Simulation summary

Task: estimate the PBE result for the (110) surface of 3C-SiC in F-43m (9.3 Å film, hydrogen-capped).
Answer: surface energy relative to the bulk and H2 molecules -0.093 J/m²

Task: estimate the SevenNet-0 (machine-learned potential) result for the (11-20) surface of wurtzite SiGe in P63mc (9.9 Å film, hydrogen-capped).
Answer: surface energy relative to the bulk and H2 molecules 0.139 J/m²

Q: What does PET-OMat-S (machine-learned potential) give for the (001) surface of Ge in P43212 (5.3 Å film, hydrogen-capped)?
A: The surface energy relative to the bulk and H2 molecules is 0.342 J/m².

Task: estimate the PET-OMAD-S (machine-learned potential) result for R8 silicon(112̄0) surface in R3̄, No. 148 (H-terminated 7.0 Å slab).
Answer: surface energy relative to the bulk and H2 molecules 0.164 J/m²

Task: estimate the PET-OMAD-S (machine-learned potential) result for Ge₃Si(101̄0) surface in P6₃mc, No. 186 (H-terminated 10.3 Å slab).
Answer: surface energy relative to the bulk and H2 molecules 0.241 J/m²

Q: What does LDA give for the (010) surface of SnSi5 in Imm2 (11.9 Å film, hydrogen-capped) (remark: doubtful: it includes the strain energy of another functional's geometry)?
A: The surface energy relative to the bulk and H2 molecules is 0.076 J/m².

Q: What does PET-OMAD-S (machine-learned potential) give for a (111) slab of diamond (carbon) (H-terminated 8.2 Å slab)?
A: The surface energy relative to the bulk and H2 molecules is -0.906 J/m².

Q: What does r2SCAN give for hexagonal diamond tin(0001) surface in P6₃/mmc, No. 194 (H-terminated 7.6 Å slab)?
A: The surface energy relative to the bulk and H2 molecules is 0.393 J/m².

Q: What does r2SCAN give for SnSi₂Ge₃(112̄0) surface in P3m1, No. 156 (H-terminated 4.1 Å slab)?
A: The surface energy relative to the bulk and H2 molecules is 0.218 J/m².

Q: What does PBEsol give for the (110) surface of SnGe in F-43m (11.0 Å film, hydrogen-capped) (remark: doubtful: it includes the strain energy of another functional's geometry)?
A: The surface energy relative to the bulk and H2 molecules is 0.432 J/m².